First-principles data

When a (10$\bar{1}$0)-oriented surface of CaAg$_{2}$In (P6$_{3}$/mmc) (12.3 Å film) is calculated with r2SCAN+D4, the density of states within about 0.2 eV of the Fermi level is 0.441 states/eV per atom.

When a (11$\bar{2}$0)-oriented surface of Hf$_{3}$TiBi$_{2}$P$_{2}$ (P3m1) (9.4 Å film) is calculated with DFT (LDA), the density of states within about 0.2 eV of the Fermi level is 0.483 states/eV per atom.